Q: What does r²SCAN ΔSCF on r²SCAN+rVV10 geometries give for a Hf atom (in C6H17HfN2; bonded to H and 2 N, and to 2 O of the surface) of the adsorbed product of the step O-Hf(NEtMe)3* → O-HfH(NEtMe)2* + MeN=CHMe (earlier: Hf(NEtMe)4 binds at O-H and loses NEtMe as HNEtMe) on hydroxylated (-111) face of monoclinic-phase HfO2 bearing 2.3 terminal and 2.3 bridging OH groups per square nanometer (adsorbate coverage of 0.76 per nm²) (remark: its lab check passed, but had no case like this; the product may have lower forms; less sure for a transition metal in a compound)?
A: The hafnium 4f7/2 core-electron binding energy shift (ΔCEBE) from the same level in the substrate is -0.78 eV, the Hf 4f7/2 core-level shift excluding final-state screening, relative to the same line of the substrate is -0.76 eV and the final-state (screening) contribution to the Hf 4f7/2 binding energy shift from the substrate line is -0.02 eV.